First-principles data

r²SCAN+rVV10 gives an inhibitor layer of trimethoxy(phenyl)silane (bound by SiPh(OMe)3 → SiC9H13O3* + ½ H2) on bare Cu(111) surface (1.48 nm² supercell) (remark: this method missed its lab check on layers' densities and losses; the full layer is unfavourable at 200 °C and 100 Pa; this layer may not form) a reaction energy per added molecule (from 1.3 to 2 per nm²) of -0.08 eV and a reaction energy per added molecule (from 2 to 2.7 per nm²) of 0.48 eV.

DFT (r2SCAN) predicts that the complex formed by a boron-on-silicon substitution and a phosphorus-on-silicon substitution (B(Si)–P(Si)) in β-Si3N4 (charge 0, C1 symmetry, local vibrational mode: the 6th highest of 6, in a phonon gap) (remark: its lab check passed, but had no case like this; may lie within the host's longitudinal optical band) has a harmonic wavenumber of 755 cm-1 and a harmonic wavenumber (¹⁰B in place of ¹¹B at the defect's B) of 764 cm-1.

ωB97X-D3(BJ) gives gaseous CHF2CH2⁻ (singlet, in loosely held pieces, anion of: 2,2-difluoroethyl radical) a zero-point energy of 1.199 eV, a lowest harmonic wavenumber of 104 cm-1 and a highest harmonic wavenumber of 3258 cm-1.

ωB97M-V/SMD//B3LYP-D4 gives the aqueous cleavage of the Si-O bond of Si(OH)2F-OSiH3 (a cluster model of SiO2) by NH2O⁻ (3 further explicit waters, etchant at 1 mol/L, associative path) (remark: this method missed its lab check; the change with temperature is unreliable) a Gibbs energy barrier at 80 °C (largest rise from the reactants or any minimum reached first) of 64.0 kJ/mol and a log10 of the Eyring rate per bond in s⁻¹ (80 °C, 1 mol/L of etchant) of 3.4.

ωB97X-D3(BJ) predicts that the complex formed between WOCl4 and SiCl3 prior to the gas-phase abstraction yielding WOCl3 and SiCl4 (spin multiplicity 2) has an entropy at 298 K and 1 bar relative to the separated reactants of -156.4 J/(mol K), a W-Si distance (additional bond between the two reactants) of 3.25 Å, a W-Si Mayer bond order (additional bond between the two reactants) of 0.24, a total Hirshfeld charge on the first reactant's atoms of -0.04 e and a net spin population on the first reactant's atoms of 0.25.

r²SCAN + Boltzmann transport with electron-phonon scattering gives NiAs-type PdTe (remark: this method missed its lab check on Hall coefficients for a constant mean free path; may not be converged) an ordinary weak-field Hall coefficient at 295 K (negative if electron-like) (field along a) of 1.36 ×10⁻¹⁰ m³/C, an ordinary weak-field Hall coefficient at 295 K (negative if electron-like) (field along c) of -1.81 ×10⁻¹⁰ m³/C, an ordinary weak-field Hall coefficient at 295 K (negative if electron-like) (averaged over directions) of 0.305 ×10⁻¹⁰ m³/C and a phonon-limited Hall mobility at 295 K (from the means over directions) of 1.0 cm²/(V s).

r²SCAN+rVV10 gives the polar Pca2₁ phase of Hf0.5Zr0.5O2 with 3.12 cat.% Be and compensating vacancies on 1.56% of O sites (stress-free, one Zr16Hf15BeO63 SQS, homogeneous ferroelectric reversal along the tetragonal-mediated path) (remark: not checked against measurements) a switching barrier of 40.6 meV per formula unit, an energy of the reversed state relative to the start, with the dopants left in place of 16.9 meV per formula unit and a spontaneous polarization (half the charge switched along c) of 47.0 μC/cm².

DFT (r2SCAN) predicts that gold diffusing interstitially in alpha-quartz SiO2 (space group P3221, No. 154) (path: the lowest for long-range travel along one line, charge -1) (remark: a rival form or path lies close; not checked against measurements) has a migration barrier at a hydrostatic volume change of -1.5% of 0.136 eV, a migration barrier at a hydrostatic volume change of +1.5% of 0.174 eV, a migration barrier at -2% biaxial strain in the (001) plane of 0.077 eV, a migration barrier at +2% biaxial strain in the (001) plane of 0.221 eV, a migration barrier at -1% strain under uniaxial stress along [100] in the most favourable orientation of 0.123 eV and a migration barrier at +1% strain under uniaxial stress along [100] in the most favourable orientation of 0.152 eV.